First-principles data

According to r²SCAN+SOC, L10 NbIr has a density of states within about 0.4 eV of the Fermi energy of 0.829 states/eV per atom.
According to optPBE-vdW, a neutral Cu monovacancy (site 2 of 3) in Sr2Cu4AlGe3 (P-4m2) (simulation box of 30 atoms) has a density of states within about 0.4 eV of the Fermi energy of 0.453 states/eV per atom.
At the DFT-LDA level, Ca2Ag5Zn2 (P4/mmm) shows a density of states within about 0.4 eV of the Fermi energy of 0.392 states/eV per atom.
According to DFT-LDA, PtPdAuBi (F-43m) (remark: doubtful) has a density of states within about 0.4 eV of the Fermi energy of 0.416 states/eV per atom.